| Crystal | Space group | System | Theory | Remark | Result |
|---|---|---|---|---|---|
| aminated m-HfO2(001) (initially 3.8 μ-NH2 nm⁻² and 3.8 μ-OH nm⁻²) at an adsorbed HCl coverage of 1.9 nm⁻² | - | removal of one surface atom as H2O(g), 1.05 nm² cell | rev-vdW-DF2//r2SCAN+rVV10 | not checked against measurements; a rebuilt layer, which a real surface needn't reach; an upper bound; the starting surface has a lower form | removal energy (at the easiest site found, with any ligands taken from the surface) 2.08 eV |
| dissociative attachment of a free electron to InH3(AsH3) (gas phase, products InH2(AsH3)⁻ and H) | - | - | B2GP-PLYP-D3(BJ)//ωB97X-D3(BJ) | not checked against measurements | thermochemical threshold energy at 0 K 1.75 eV |
| Li3Al2 | No. 166 | r2SCAN structure | PBEsol | - | ballistic conductance per area (across the (0001) plane) 0.406 ×10¹⁵ S/m²; ballistic conductance per area (across the (10-10) plane) 0.458 ×10¹⁵ S/m²; ballistic conductance per area (across the (11-20) plane) 0.450 ×10¹⁵ S/m²; ballistic conductance per area (across the (10-11) plane) 0.444 ×10¹⁵ S/m² |
| Al5W | No. 182 | W lattice sites left vacant at random, 6.2 per 100 lattice sites, or 38% of the W sites | PBEsol | - | typical distance from W to the nearest W 4.84 Å; typical distance from W to the nearest Al 2.73 Å; typical distance from Al to the nearest Al 2.72 Å |
| Nb3Si2 | No. 127 | - | r2SCAN+rVV10//rev-vdW-DF2 | - | harmonic enthalpy of formation at 298 K -0.719 eV/atom |
| *CHCHCHCHCHO → *CHCHCHCHCO + *H over Co(0001) | - | - | RPBE//rev-vdW-DF2 | - | activation barrier from the adsorbed reactant 0.35 eV |
| HF adsorbed on chlorinated α-Al2O3(0001), with 5.1 terminal Cl and 5.1 bridging OH per nm² | - | coverage 0.73 per nm², intact | rev-vdW-DF2//r2SCAN+rVV10 | not checked against measurements | adsorption energy (negative if bound) -0.44 eV |
| Σ5 [001] asymmetric tilt CSL boundary joining the (670) and (9-20) planes in fcc aluminum | - | - | PBEsol | the same calculation in r2SCAN missed its lab check | grain boundary energy 0.598 J/m² |
| amorphous In-Zn mixed oxide with a molar In-to-Zn ratio of 2:1 | - | In atom (bonded to 5 O at 2.01 to 2.31 Å), defect-free, quenched sample 1 | LAK on r2SCAN geometries | such values missed their lab check, which had only other elements; a learned potential made the glass | quadrupole coupling C_Q of ¹¹⁵In -250 MHz |
| reactant complex of the gas-phase ligand exchange MoH2Cp2 + Al(CH3)3 → MoH2(CH3)Cp + Al(CH3)2Cp | - | singlet | ωB97M-V//ωB97X-D3(BJ) | not checked against measurements | enthalpy at 298 K relative to the separated reactants -71.5 kJ/mol |
| water-induced Si–O bond scission in aqueous Si(OH)F2-OSiH3 (a molecular model of SiO2) | - | 3 further explicit waters, in pure water, associative path | ωB97M-V/C-PCM//B3LYP-D4 | this method missed its lab check | Gibbs energy of the fourth transition state relative to the separated reactants (Si-O breaks, 25 °C) 45.1 kJ/mol; Gibbs energy of the product complex relative to the separated reactants (25 °C) 20.5 kJ/mol |
| P42/nmc ZrO2 with 6.25 cation% Ge layered plane by plane into adjacent cation planes normal to the polar phase's b-axis | - | stress-free, Zr30Ge2O64 cell | LDA | not checked against measurements | shortest edge of the pseudocubic cell 5.029 Å; middle edge of the pseudocubic cell 5.051 Å; longest edge of the pseudocubic cell 5.051 Å |
| low-density a-InGaZnO4 (ρ = 4.75 g/cm³) | - | O atom (bonded to 1 In and 2 Zn; 3.48 Å from the defect) at interstitial H (charge +1; as a hydroxyl; nearest metals In at 2.6 Å, In at 2.6 Å, In at 3.0 Å, Ga at 3.0 Å and Zn at 3.3 Å) | r2SCAN | such values missed their lab check; a learned potential made the glass | quadrupole coupling C_Q of ¹⁷O -3.52 MHz; field-gradient asymmetry η 0.73 |
| gas-phase reaction Bi(tBu)3 → Bi(tBu)2 + tBu | - | - | a collision-limit estimate on r2SCAN-D4//PBE0-D3(BJ) | not checked against measurements | log10 of an upper bound on the high-pressure rate constant in s⁻¹ (200 °C) 5.8; log10 of an upper bound on the high-pressure rate constant in s⁻¹ (300 °C) 8.5; log10 of an upper bound on the high-pressure rate constant in s⁻¹ (400 °C) 10.3 |
| reaction Mo(CH2CHCH2)Cp(CO)2* → Mo(CH2CHCH2)Cp(CO)* + CO* on Mo(110) precovered with 1.1 (Cp) per nm² | - | 1.75 nm² cell | harmonic transition-state theory on rev-vdW-DF2 | this method missed its lab check on clean surfaces' barriers; may be too fast, as any rise to the separated fragments isn't counted | log10 of the reaction probability per collision from the gas (300 °C, if the layer doesn't block it) 0.0 |
| B4 ZnO | - | interstitial lithium atom (Li_i), charge +1, no free-carrier scattering, averaged over directions | PBEsol (partly with r2SCAN force constants) + T-matrix and Boltzmann transport | the same calculation in r2SCAN missed its lab check on dopants that give free carriers; the defect's scattering is probably a little low | threshold defect concentration (lowering the lattice thermal conductivity at 300 K by 10%) 3.5e+19 cm⁻³; threshold defect concentration (lowering the lattice thermal conductivity at 300 K by 50%) 5.3e+20 cm⁻³ |
| the aqueous half-reaction [MoO(OH)3(H2O)] + H2O + e⁻ ⇌ [Mo(OH)5(H2O)]⁻ | - | - | ωB97M-V/SMD//B3LYP-D4 with no outer waters and a literature proton hydration energy | this method missed its lab check; the method's mean absolute error on like measurements is 0.49 V | standard reduction potential vs SHE -0.87 V |
| a-In–Ga–Zn–O with cation ratio In:Ga:Zn = 2:1:2 | - | In atom (bonded to 5 O; to 4 O without the defect; 2.84 Å from the defect) at interstitial H (charge -1; as a hydroxyl; nearest metals Zn at 2.6 Å, In at 2.7 Å, In at 2.7 Å, In at 2.8 Å and Zn at 3.0 Å) | HSE06 on r2SCAN geometries | such values missed their lab check, which had only other elements; a learned potential made the glass; metals trap two of the electrons, and in HSE06 such forms are almost never as stable as charge +1; includes a lasting rearrangement of the glass | quadrupole coupling C_Q of ¹¹⁵In 139 MHz |
| Si(110) with a single fluorine atom chemisorbed on each first-layer silicon atom | - | etch step (*Si)SiF3 + *Si-F → *Si-*Si + SiF4(g) (SiF4 leaving, with a neighbour's F; once the site has reacted with 2 F2), 1.25 nm² cell | HSE06-D3(BJ)//r2SCAN+rVV10 with a ωB97M-V cluster correction | r2SCAN+rVV10 missed its lab check on barriers; a higher saddle may lie on the way; may include the relief of strain in an etched pit; the saddle covers only a later part of the step; the saddle covers only part of the step | reverse barrier (from the adsorbed products) 2.16 eV |
| gas-phase ion-pair dissociation e⁻ + SFBr → SBr⁺ + F⁻ + e⁻ | - | - | CCSD(T)//ωB97X-D3(BJ) | not checked against measurements | thermochemical threshold energy at 0 K 9.43 eV |
| amorphous In-Ga-Zn oxide (In:Ga:Zn = 5:1:3) | - | In atom (bonded to 5 O; to 6 O without the defect; 3.02 Å from the defect) at an O vacancy (charge 0; the missing O was bonded to 2 In, 1 Ga and 1 Zn; nearest metals Ga at 1.7 Å, Zn at 1.7 Å, In at 2.5 Å, In at 3.0 Å and Ga at 3.5 Å) | HSE06 on r2SCAN geometries | such values missed their lab check, which had only other elements; a learned potential made the glass | quadrupole coupling C_Q of ¹¹⁵In 410 MHz |
| a free-standing (111) film of 5 cation layers cut from non-polar orthorhombic (Pbcn) ZrO2 | - | indexed on a 5.0 × 5.6 × 5.2 Å cell, in-plane lattice relaxed, with areas as cut, bare | LDA on r2SCAN+rVV10 geometries | not checked against measurements | energy of the crystal that it was cut from relative to the bulk monoclinic (P21/c) phase 198.1 meV per cation |
| clean Au(111) single-crystal surface | - | ordered monolayer of the thiol C11H25NS (R-SH → RS* + ½ H2, R = 11-aminoundecyl), 3.92 molecules per nm², 2 per cell | optB88-vdW on rev-vdW-DF2 geometries | this kind of calculation missed its lab check; without the metal adatoms that real thiolates bind; such changes were mostly too negative; noisy by about 0.05 eV; without the herringbone reconstruction | change in work function on coating -1.12 eV |
| Σ29 (520)[001] symmetric tilt grain boundary in CsCl-type RuAl | - | - | r2SCAN | not checked against measurements; a lower structure may exist | work of separation 3.71 J/m² |